Computed values

a-InGaZnO4 (cooled at 270 K/ps) with interstitial H, 168-atom supercell, sample 4, EF at the CBM, referenced to ½H2 by HSE06 (remark: a learned potential made the glass; not checked against measurements) => formation energy at the most stable site in charge state +1 -1.21 eV, E_form at the most stable site (q = -1, hydride only for q = -1) 0.28 eV